First-principles data

At the r2SCAN+D3(BJ) level, C3H12GaN (space group R3m) (at 6 GPa) (remark: doubtful) shows a m_e* of 1.59 m_0.